DFT results

monoclinic HfO2, Ca replacing Hf neighboring Nb replacing Hf (Ca_Hf–Nb_Hf), charge -2, spin 1/2, about C1 symmetry, nucleus: Nb with 7 O at 1.95 to 2.27 Å, part of the defect and with the most spin / HSE06 (remark: transition-metal guests' couplings missed their lab check; much of the isotropic part may be the PAW potential's error; the PAW potential put a test molecule's isotropic part far off; the orbital term is left out, and may be large) / isotropic HFCC of niobium-93: -260 MHz
monoclinic ZrO2, Nb replacing Zr neighboring the O self-interstitial (Nb_Zr–O_i), charge 0, spin 1/2, about C1 symmetry, nucleus: Nb with 7 O at 1.92 to 2.39 Å, part of the defect, 3.72 Å from the atom with the most spin / HSE06 (remark: transition-metal guests' couplings missed their lab check; this charge is never the stable one) / isotropic HFCC of niobium-93: -0.04 MHz / anisotropic hyperfine constant b of ⁹³Nb (A∥ = a + 2b): 0.33 MHz